DFT results

With rev-vdW-DF2, we obtain for the surface reaction TiF3_ads → TiF2_ads + F_ads on C54-type TiSi2(131) terminated by both Si and Ti atoms (axis convention a < b < c) a breaking Ti-F bond distance at the TS of 3.78 Å, an imaginary frequency of the transition state (magnitude, rigid slab) of 84 1/cm, a net QTAIM charge on the adsorbate in the transition state of -0.52 e and a ZPE(TS) − ZPE(reactant state) of -0.01 eV.